DFT results

PBEsol + Landauer transport predicts that S solute at the (11-21)[1-100] STGB in hcp Ru (substitutional at Ru site, 4.77 solute atoms/nm²) (remark: the same calculation in r2SCAN missed its lab check on pure metals' clean boundaries; may not be converged) has a RA_doped − RA_clean of 0.43 fΩ m², a specific resistance (resistance × area) of 0.827 fΩ m², a mean reflection coefficient for electrons of 56.4 % and a Landauer conductance per unit area of 0.6819 ×10¹⁵ S/m².
LDA + Landauer transport predicts that cobalt at the (001) twist boundary (Σ5) of fcc rhodium (substitutional at Rh site, 1.38 solute atoms/nm²) (remark: the same calculation in r2SCAN missed its lab check on pure metals' clean boundaries; what a magnetic solute adds depends strongly on the functional; may not be converged) has a RA_doped − RA_clean of 0.018 fΩ m², a specific resistance (resistance × area) of 0.438 fΩ m², a mean reflection coefficient for electrons of 50.9 % and a Landauer conductance per unit area of 1.163 ×10¹⁵ S/m².
PBEsol + Landauer transport predicts that Mg at the Σ5 (210)[001] symmetric tilt grain boundary in fcc Cu (substitutional at Cu site, 3.5 solute atoms/nm²) (remark: the same calculation in r2SCAN missed its lab check on pure metals' clean boundaries; may not be converged) has a RA_doped − RA_clean of 0.042 fΩ m², a specific resistance (resistance × area) of 0.181 fΩ m², a mean reflection coefficient for electrons of 17.3 % and a Landauer conductance per unit area of 0.9585 ×10¹⁵ S/m².
LAK + Landauer transport predicts that Cl solute at a symmetric Σ11 (332)/[1-10] tilt boundary in BCC Mo (interstitially segregated, 1.07 solute atoms per square nanometre) (remark: the same calculation in r2SCAN missed its lab check on pure metals' clean boundaries; may not be converged) has a RA_doped − RA_clean of 0.002 fΩ m², a specific resistance (resistance × area) of 0.959 fΩ m², a mean reflection coefficient for electrons of 52.6 % and a Landauer conductance per unit area of 0.5484 ×10¹⁵ S/m².
PBEsol + Landauer transport predicts that manganese incorporated on the ruthenium sublattice at the Σ5 (310) symmetric tilt grain boundary about [001] in CsCl-type RuAl (boundary loaded with 1.18 solute atoms per nm²) (remark: the same calculation in r2SCAN missed its lab check on pure metals' clean boundaries; what a magnetic solute adds depends strongly on the functional; may not be converged) has a RA_doped − RA_clean of -0.13 fΩ m², a specific resistance (resistance × area) of 2.11 fΩ m², a mean reflection coefficient for electrons of 73.5 % and a Landauer conductance per unit area of 0.3478 ×10¹⁵ S/m².
LAK + Landauer transport predicts that NiAl (CsCl structure) Σ3 (112)[1-10] STGB containing Ti substituted for Ni (boundary loaded with 2.49 solute atoms per nm²) (remark: the same calculation in r2SCAN missed its lab check on pure metals' clean boundaries; may not be converged) has a RA_doped − RA_clean of 0.41 fΩ m², a specific resistance (resistance × area) of 0.716 fΩ m², a mean reflection coefficient for electrons of 42.8 % and a Landauer conductance per unit area of 0.5977 ×10¹⁵ S/m².
r2SCAN + Landauer transport predicts that interstitial O at an asymmetric Σ75 (3 -4 0)/(2 -11 10) GB in fcc Ir, 52.2° (number 68 of 132 candidate sites, most stable first, ranked by a machine-learned force field, solute areal density 0.9 nm⁻²) (remark: this method missed its lab check on pure metals' clean boundaries) has a RA_doped − RA_clean of 0.080 fΩ m², a specific resistance (resistance × area) of 0.667 fΩ m², a mean electron reflection probability for incidence from the (3 -4 0) grain of 57.8 %, a mean electron reflection probability for incidence from the (2 -11 10) grain of 57.1 % and a Landauer conductance per unit area of 0.8616 ×10¹⁵ S/m².